First-principles data

At the rev-vdW-DF2 level, the reaction CH3CH(CH3)CH2CH(CH3)CH3* → CH3CH(CH3)CH2C(CH3)CH3* + H* on Ru(10-15) shows a carbon-hydrogen distance in the activated complex (bond being broken) of 1.43 Å, a magnitude of the TS imaginary frequency with the slab atoms held fixed of 678 cm^-1, a net atomic Bader charges summed over the adsorbate in the transition state of -0.02 e and a ZPE correction to Ea,fwd of -0.17 eV.